crystal, space group, functional, remark, result
MgLiBi, F-43m, PBEsol+SOC, doubtful, Fermi-surface average of v_F 6.518 10⁵ m/s
SnGeTe2, R3m, rev-vdW-DF2, -, calculated smallest direct gap 0.602 eV